Simulation summary

* interstitial O near the interface of amorphous Hf0.5Zr0.5O2 on amorphous SiO2, 1.2 Å into the amorphous Hf0.5Zr0.5O2 from interface 1, bonded to 3 Zr at charge +1, bonded to 3 Zr at charge -2: r2SCAN (remark: one site in one model; the glass itself may hold the carrier; includes a wider rearrangement of the stack; the defect moves or rebonds away from this site; not converged with the cell's size; the same calculation in HSE06 missed its lab check) trap energy ET − EV for the 0/-2 transition, with respect to the a-Hf0.5Zr0.5O2 valence band 0.75 eV